First-principles data

PBEsol on HSE06 geometries gives a vacancy of Mg next to interstitial H in MgO (Fm-3m) (charge 0, spin 1/2, about C4v symmetry, nucleus: Mg with 6 O at 2.04 to 2.15 Å, 2.14 Å from the atom with the most spin, mean of 4 alike) (remark: HSE06, which gave the structure, may spread the hole too far) a ²⁵Mg NQCC of 1.10 MHz and a N↑ − N↓ in the atom's Voronoi cell of -0.003 electrons.

DD-PBE0 on HSE06 geometries gives a complex of an O-site vacancy and substitutional Mg on the In site in cubic indium(III) oxide (charge +2, spin 1/2, on the In site with 6 O at a mean 2.19 Å, about C1 symmetry, nucleus: Mg with 5 O at 1.99 to 2.10 Å, part of the defect, 2.03 Å from the atom with the most spin) a ²⁵Mg NQCC of 12.2 MHz and a N↑ − N↓ in the atom's Voronoi cell of -0.009 electrons.

hybrid DFT (HSE06) predicts that Mg on Si's site next to N on O's site in alpha-quartz SiO2 (P3221) (charge +2, spin 1/2, about C1 symmetry, nucleus: Mg with 4 O at 1.82 to 2.14 Å, part of the defect, 2.88 Å from the atom with the most spin) (remark: the sign means little, as η is near 1) has a ²⁵Mg NQCC of 17.1 MHz and an EFG asymmetry parameter η of 0.99.

hybrid DFT (HSE06) predicts that a complex of an O-site vacancy and substitutional Mg on the Ga site in β-gallium(III) oxide (C2/m) (charge 0, spin 1/2, on the O site with 3 Ga at a mean 1.91 Å and the Ga site with 6 O at a mean 2.00 Å, about C1 symmetry, nucleus: Mg with 5 O at 1.96 to 2.11 Å, part of the defect, 3.45 Å from the atom with the most spin) (remark: this charge is never the stable one) has a ²⁵Mg NQCC of 13.0 MHz, an EFG asymmetry parameter η of 0.41, a N↑ − N↓ in the atom's Voronoi cell of 0.059 electrons, a net s-electron spin within the atom's projector augmented-wave sphere of 0.001 electrons, a local p-channel spin population (PAW-sphere projection) of 0.002 electrons and a d contribution to the site's PAW-sphere spin magnetisation of 0.001 electrons.